compound & space group & system & method & remark & result \\
\hline
monoclinic HfO2 & P21/c & Lu on Hf's site next to interstitial Li, charge 0, atom: O with 1 Li at 1.81 Å, 2 Hf at 2.05 to 2.12 Å and 1 Lu at 2.21 Å, 1.8 Å from the defect & r2SCAN ΔSCF & such values missed their lab check & core-level O 1s binding-energy shift (relative to the same site in the perfect crystal) -0.04 eV; core-level O 1s binding-energy shift (relative to the mean over O's sites in the perfect crystal) -0.29 eV; initial-state part of the O 1s shift (relative to the same site in the perfect crystal) -0.17 eV; final-state (screening) part of the O 1s shift (relative to the same site in the perfect crystal) 0.13 eV \\
hydroxyl-covered hexagonal La2O3(0001) bearing 10.0 OH groups per square nanometer & - & surface O atom (bonded to 3 La, and to Zr of the adsorbate; 0.9 Å below the adsorbate-free surface's top heavy atom) beside the adsorbed product of the step O-H* + ZrCl4 → O-ZrCl3* + HCl, θ = 0.83 nm⁻² & r2SCAN ΔSCF on r2SCAN+rVV10 geometries & its lab check passed, but had no case like this; one of several forms of this termination; the surface is metastable, as it has a lower form; the substrate's O line converged slowly; the product may have lower forms; a little less sure, as it converged slowly & core-level O 1s binding-energy shift (relative to the substrate's own line) 1.08 eV; final-state (screening) part of the O 1s shift (relative to the substrate's own line) 0.27 eV \\